Calculated properties

With r2SCAN, we obtain for Ti2Ta6W (P-3m1) a formation energy of 0.01 eV per atom.

With r2SCAN, we obtain for tetragonal Nb2Ir2GaBi (I-42d) a formation energy of -0.48 eV per atom.